Calculated properties

According to PET-OMat-S (machine-learned potential), MgTaIr₂ [Fm3̄m] has a formation energy of -0.54 eV atom⁻¹.
At the SCAN+rVV10 level, A15 V₃Pd shows a formation energy of -0.22 eV atom⁻¹.
According to SCAN, Ag2CdGeSe2Te2 [Fmm2] (remark: doubtful: it includes the strain energy of another functional's geometry) has a formation energy of -0.23 eV atom⁻¹.
At the hybrid DFT (HSE06) level, BaCa5ZrO8 [Immm] shows a formation energy of -3.07 eV atom⁻¹.
At the PET-OMat-S (machine-learned potential) level, CeCu₂Si₂ [I4/mmm] shows a formation energy of -0.57 eV atom⁻¹.
According to DFT (LDA), MgCd2HgS4 [I-42m] has a formation energy of -0.79 eV atom⁻¹.
At the r²SCAN+D3(BJ) level, Tl₄Ga₄Se₇Te [P3m1] shows a formation energy of -0.39 eV atom⁻¹.
According to rMS-RPBEl, Rb₃CsAg₂Bi₂ [Pm] has a formation energy of -0.30 eV atom⁻¹.
At the DFT (r2SCAN) level, Ni₂CuSn [P4/mmm] shows a formation energy of -0.08 eV atom⁻¹.
According to DFT (r2SCAN), NpZn₃ [Pm3̄m] (remark: not the ground state) has a formation energy of 0.07 eV atom⁻¹.
At the PET-MAD-S 1.6 (machine-learned potential) level, HfTa₃N₄ [C2/m] shows a formation energy of -1.19 eV atom⁻¹.
According to DFT (r2SCAN), Zn2Ge2PAs3 [P1] (P1 order) has a formation energy of -0.20 eV atom⁻¹.